First-principles data

formula & space group & system & functional & theoretical E$_{P}$ at the smallest direct gap [eV] \\
\hline
ZnBe2Se3 & Cmc21 & - & r²SCAN+rVV10 & 8.68 \\
MoMg$_{3}$O$_{6}$ & No. 148 & - & r2SCAN & 0.00 \\
Cu2BeGeSe4 & I-4 & - & r2SCAN & 1.62 \\
KMgH3 & Pm-3m & - & r2SCAN & 9.69 \\
MnBaPF & No. 129 & gap: HSE06, wavelength: 248, thickness: 500 & r2SCAN & 2.13 \\
InGeTe3 & P-31m & - & r2SCAN & 0.03 \\
ThTe$_{2}$I$_{2}$ & No. 12 & - & r2SCAN & 0.05 \\
GaZn$_{2}$O$_{2}$N & No. 36 & - & r2SCAN & 4.60 \\
wurtzite AlN & P63mc & - & r2SCAN & 4.71 \\
Mg3TeO6 & R-3 & gap: HSE06, wavelength: 193, thickness: 500 & r2SCAN & 0.00 \\
zincite (zinc oxide) & - & gap: G0W0, wavelength: 589, thickness: 500 & r2SCAN & 3.21 \\
γ-InSe & R3m & - & r2SCAN & 3.05 \\
chalcopyrite copper aluminum ditelluride & - & - & r²SCAN+rVV10 & 3.15 \\
Sn$_{2}$Ca$_{3}$O$_{7}$ & No. 36 & - & r2SCAN & 0.12 \\
InMgAgSe$_{3}$ & No. 8 & - & r2SCAN & 1.36 \\
Cd$_{8}$Te$_{7}$S & No. 216 & - & r2SCAN & 6.39 \\